Calculated properties

Within r²SCAN, β-TaRu (remark: doubtful: the cell is unstable against strain in DFT) is found to have an elastic stiffness constant C$_{11}$ of 104.3 GPa, an elastic stiffness constant C$_{12}$ of 354.1 GPa and an elastic stiffness constant C$_{44}$ of 86.99 GPa.
Ta$_{3}$WMo$_{4}$N$_{4}$ in P4mm (+1.5% equibiaxial strain in (001), other strain components zero) was studied in GGA-PBE, where its density of electronic states g(E) within roughly 0.4 eV on either side of the Fermi level equals 0.334 states/eV per atom.